Computed values

compound; symmetry; method; remark; calculated E_onset − E_g [eV]; direct optical absorption onset E_onset at 10 μm⁻¹ [eV]; coefficient of direct absorption for 589 nm light [per μm]; ideal solar cell efficiency η (thickness L = 0.5 μm, direct absorption) [%]
Tl2NdBiS4; P2/m; r2SCAN+rVV10 shifted to the HSE06 gap; 4f levels left out; 0.60; 2.67; 2.5; 16.4
LaWN3; R3m; r2SCAN shifted to the HSE06 gap; -; 1.24; 2.78; 0.00; 3.9
MgFe₂SbO₆; P1, triclinic; r2SCAN+U shifted to the HSE06 gap; -; 1.22; 2.85; 0.00; 5.1
TlBa2YCu2O7; P4/mmm; r2SCAN shifted to the HSE06 gap; -; 0.18; 3.01; 0.00; 8.7
CdZnTeSe; Cc, monoclinic; r2SCAN+rVV10 shifted to the HSE06 gap; -; 0.11; 3.11; 3.2; 24.0
RbInBr₂; P4/mmm, tetragonal; r2SCAN+rVV10 shifted to the HSE06 gap; -; 0.04; 3.13; 0.00; 14.9
Ru₂O₃F₃; R3̄, rhombohedral; r2SCAN shifted to the HSE06 gap; -; 0.25; 1.54; 69; 25.8
LiTlPuBr₆; P3̄1c, trigonal; r2SCAN+rVV10 shifted to the HSE06 gap; -; 0.31; 2.78; 3.9; 21.7
BaRhAsO6; P312; r2SCAN shifted to the HSE06 gap; -; 0.15; 1.93; 8.2; 22.7
TlBi3O4Br2; Amm2; r2SCAN shifted to the HSE06 gap; -; 0.64; 3.94; 0.00; 3.6
Ga₂₃O₂₇N₅; P1, triclinic; r2SCAN shifted to the HSE06 gap; -; 1.02; 5.27; 0.00; 3.7
Mg9Si5; R-3; r2SCAN shifted to the HSE06 gap; -; 0.43; 1.21; 61; 8.3
TlAgNpBr₆; P3̄1c, trigonal; r2SCAN+rVV10 shifted to the HSE06 gap; -; 0.11; 4.01; 0.67; 18.8
C₂₀H₁₃ClS; P1̄, triclinic; r2SCAN+rVV10 shifted to the HSE06 gap; -; 0.10; 2.55; 0.00; 12.2
Ba₂GeTe₃; C2/c, monoclinic; r2SCAN+rVV10 shifted to the HSE06 gap; -; 0.41; 2.86; 0.00; 8.4
MgTiN₂; R3̄m, rhombohedral; r2SCAN shifted to the HSE06 gap; -; 1.27; 2.78; 0.00; 4.7
LiP; P2₁/c, monoclinic; r2SCAN shifted to the HSE06 gap; -; 0.40; 2.41; 1.9; 18.3
K₄Ac₃PuO₈; R3̄m, rhombohedral; r2SCAN shifted to the HSE06 gap; -; 0.20; 5.88; 0.00; 8.9
MgSbS2Br; C2/m; r2SCAN+rVV10 shifted to the HSE06 gap; -; 0.12; 3.40; 0.00; 7.5
Cs₄P₂Se₉; C2/c, monoclinic; r2SCAN+rVV10 shifted to the HSE06 gap; -; 0.12; 3.03; 0.00; 11.1
Ba2YGaS5; Cmc21; r2SCAN+rVV10 shifted to the HSE06 gap; -; 0.18; 4.21; 0.00; 6.8
C₂₀H₁₄F₂N₂; P2₁/c, monoclinic; r2SCAN+rVV10 shifted to the HSE06 gap; -; 0.04; 2.53; 0.00; 12.2
Cs₂TiTe₂Se; P1̄, triclinic; r2SCAN+rVV10 shifted to the HSE06 gap; -; 0.08; 2.44; 2.1; 23.7
RbAg₂TiF₈; P1̄, triclinic; r2SCAN shifted to the HSE06 gap; -; 0.04; 1.17; 0.73; 15.7
Rb4NpPu3O12; Immm; r2SCAN shifted to the HSE06 gap; -; 0.26; 2.78; 0.00; 8.1
Ca₃PbS₄; Pmmm, orthorhombic; r2SCAN shifted to the HSE06 gap+SOC; -; 0.05; 2.38; 0.82; 19.7
K2MnP2S7; P-1; r2SCAN+rVV10 shifted to the HSE06 gap; -; 0.00; 2.46; 3.0; 31.8
LiAcSbH; P3m1, trigonal; r2SCAN shifted to the HSE06 gap; -; 0.55; 2.70; 0.10; 11.5
Ce₄CmO₁₀; I4/mmm, tetragonal; r2SCAN shifted to the HSE06 gap; -; 0.72; 3.11; 1.2; 13.1
NiSc7Br12; R-3; r2SCAN+rVV10 shifted to the HSE06 gap; -; 0.14; 1.11; 20; 26.5
Cs₂MnBr₂Cl₄; I4/mmm, tetragonal; r2SCAN+U+rVV10 shifted to the HSE06 gap; -; 0.16; 2.17; 6.7; 23.5
LaAg₂BiS₄; P2/m, monoclinic; r2SCAN shifted to the HSE06 gap; -; 0.88; 2.57; 0.68; 11.3